[r2SCAN+U] Y2Mo1.25Ti0.75O7 (I41/a), randomly mixed alloy: mixing energy = 5.8 meV per atom, Ω (regular solution model) = 0.136 eV per shared site, net spin moment m_s = 0.23 Bohr magnetons per atom, theoretical density = 5.54 g/cc, unit-cell volume increase over the Vegard value = 0.1 %
[DFT-HSE06] BaY2Si2O7F2 (P-1), (010)-oriented surface, F-terminated, with O beneath, from the bulk band edges: IP = 7.35 eV
[r2SCAN+rVV10] Ga4GeSb2Te (I-42m), (001) surface, ending in half a plane of Ga over 2 Sb, from the bulk band edges: IP = 4.50 eV
[DFT-r2SCAN] CuGeSiP3 (Cm), (20-1) surface, ending in P over Cu: workfunction = 5.34 eV
[r2SCAN+U] α-CoV2O6 (C2/m), (001)-oriented surface, O-terminated, with V beneath: calculated surface band gap = 2.38 eV
[r2SCAN+U] CaFeGaO4 (Cmcm), (110) surface, ending in half a plane of Ca over 2 O: energy of occupied surface states above the valence band maximum = 0.15 eV, mean in-plane tensile surface stress = -0.5 N/m
[r2SCAN with HSE06 band edges] Ca2TiSnSi2O10 (P-1), Li on Ca's site: emission FWHM at 300 K for electron capture in charge state 0 = 0.79 eV
[DFT-HSE06] zinc-blende SiGe, (Sn_Ge + H_i) complex, ordered alloy structure (remark: shallow levels aren't counted): most negative thermodynamically stable charge state = -1 e
[r2SCAN+rVV10] Hg0.886Zn0.114Te (F-43m), random alloy: atomic volume = 33.9 Å3/atom
[DFT-r2SCAN] Ca2ZnSi3 (Fmmm), (010)-oriented surface, terminated by 1.5 Ca (out of 2 Ca), with ZnSi3 beneath and, on the other side, terminated by 0.5 Ca (out of 2 Ca), with ZnSi3 beneath: mean surface excess energy per unit area = 1.08 J m-2, directionally averaged mean tensile surface stress f = 0.3 N/m
[r2SCAN+rVV10] Yb(NO3)3 (P21/c): E_exfol = 15.0 meV/Å^2, layer exfoliation energy (ΔE_exf) = 17 meV per atom, single-layer ionisation potential = 8.42 eV
[DFT-HSE06] luzonite Ga3AlAs4 (P-43m), As_Ga center (remark: further charges may be stable): ε(+2/+1) − E_v = 0.60 eV, E_c − ε(+2/+1) = 1.06 eV, ε(+1/0) − E_v = 0.99 eV, E_c − ε(+1/0) = 0.67 eV